Computed values

Compound, Symmetry, Theory, Lowest optical-branch frequency at the BZ center (negative for an imaginary mode) [cm⁻¹], Average high-frequency dielectric constant, Isotropically averaged refractive index n(λ → ∞)
Ca3N2, P63/mmc, DFT-PBEsol, 84.51, 5.898, 2.429